Calculated properties

crystal, symmetry, system, functional, result
copper antimony disulphide, No. 160, -, TPSS, density of states within about 0.2 eV of the Fermi energy 0.559 states/eV per atom; average band velocity magnitude at E_F 4.596 10⁵ m/s
Ni1 Rh1 Ru1, No. 156, -, r2SCAN, density of states within about 0.2 eV of the Fermi energy 1.240 states/eV per atom; average band velocity magnitude at E_F 3.989 10⁵ m/s; spin polarisation of the electronic states near the Fermi level -15.25 %
Hg1 Pt1 Se1 Te1, No. 123, on the lattice of PtPbSeTe, PBEsol, density of states within about 0.2 eV of the Fermi energy 0.560 states/eV per atom; average band velocity magnitude at E_F 8.255 10⁵ m/s
Cu2NiSn, Pm, +1% uniaxial strain along [100], PBE, density of states within about 0.2 eV of the Fermi energy 0.444 states/eV per atom